{"formula": "diffusion of the pair of substitutional S and a vacancy on Al sites along the Σ3 (112)[1-10] symmetric tilt grain boundary in CsCl-type IrAl", "xc": "DFT-PBEsol", "remark": "not checked against measurements", "point-defect segregation energy from bulk IrAl (negative if exothermic) [eV]": -0.85}